Formula & Space group & Case & Method & Remark & ¹⁷⁷Hf Fermi contact hyperfine interaction [MHz] & ¹⁷⁷Hf dipolar HFC A$_{dip}$ (A∥ = A$_{iso}$ + 2A_dip) [MHz] \\
\hline
o-hafnium oxide & No. 29 & Y$_\text{Hf}$–La$_\text{Hf}$ pair, charge -1, spin 1/2, about C1 symmetry, nucleus: Hf with 7 O at 2.03 to 2.27 Å, 2.06 Å from the atom with the most spin & HSE & this charge is never the stable one; the electron may be partly the host's own; the isotropic part lacks core polarization & -25.6 & -0.76 \\